First-principles data

We ran r²SCAN+rVV10 on 2H-MoSe2 (P63/mmc) with Te on 1% of the Se sites (3.2×10²⁰ cm⁻³) (bulk layered crystal, periodic array of neutral dopants, at the undoped r2SCAN+rVV10 lattice, site symmetry 3m) (remark: not checked against measurements) and found that its mean nearest-neighbour distance of tellurium is 2.698 Å, its deviation of the tellurium position from the ideal site is 0.21 Å and its mean NN distance d<sub>NN</sub> of the replaced atom (undoped host) is 2.530 Å.